Crystal & Space group & Case & Functional & Remark & Result \\
\hline
W(110)/amorphous Al2O3/W(110) with an excess of 6.2 O atoms nm⁻² & - & W atom (bonded to 1 O at 2.27 Å, 8 W at 2.60 to 3.40 Å and 1 Al at 2.73 Å; in the electrode's outer plane) in a stack & r2SCAN & one small model of the interface; the stack has a lower, rebuilt form & ground-state atoms-in-molecules (AIM) charge on W -0.04 e \\
HfZrO4 & Pc & W on Hf's site next to a vacancy of Hf, polar orthorhombic phase, Hf and Zr in alternate (001) planes, charge -2, atom: W with 7 O at 1.77 to 2.23 Å, part of the defect & r2SCAN & - & ground-state partial charge on tungsten from Bader analysis 3.00 e \\